First-principles data

LiCu2NbS4 in P-42m, No. 111
functional: r2SCAN+rVV10
net spin moment: 0.00 μB per atom

cesium trifluoride in R-3m, No. 166
functional: r2SCANh
net spin moment: 0.00 μB per atom